Crystal  Symmetry  Case  Functional  Result
RhLaPF  P4/nmm, No. 129  -  PBEsol+DMFT  largest lasting moment of a d shell in the paramagnet 0.091 μB; largest instantaneous moment of a d shell 1.216 μB
TiSn2O4  P4_2/mbc, No. 135  tellurium on the titanium site (Te_Ti), substituted fraction x = 1/4  PBEsol+DMFT  largest lasting moment of a d shell in the paramagnet 0.000 μB; largest instantaneous moment of a d shell 1.178 μB
CrRh3  Pm-3m  -  PBEsol+DMFT  largest lasting moment of a d shell in the paramagnet 1.658 μB; largest instantaneous moment of a d shell 2.636 μB
MnRu4FeGa2  P4/mmm  -  PBEsol+DMFT  largest lasting moment of a d shell in the paramagnet 2.954 μB; largest instantaneous moment of a d shell 3.256 μB
FePt12In3  P4/mmm  neutral In-on-Pt antisite (site 5 of 5), 32-atom cell  PBEsol+DMFT  largest lasting moment of a d shell in the paramagnet 3.065 μB; largest instantaneous moment of a d shell 3.184 μB
Co3Ir3W2  P-6m2, No. 187  rhodium on the iridium site (Rh_Ir), with 16.7% rhodium  PBEsol+DMFT  largest lasting moment of a d shell in the paramagnet 0.323 μB; largest instantaneous moment of a d shell 1.494 μB
NiNbSi2  P4/nmm, No. 129  -  PBEsol+DMFT  largest lasting moment of a d shell in the paramagnet 0.146 μB; largest instantaneous moment of a d shell 1.719 μB; mass enhancement of the quasiparticles 1.304
Al5Mn2Y  I4/mmm, No. 139  neutral manganese-site vacancy (V_Mn), supercell of 32 atoms  PBEsol+DMFT  largest lasting moment of a d shell in the paramagnet 2.848 μB; largest instantaneous moment of a d shell 3.166 μB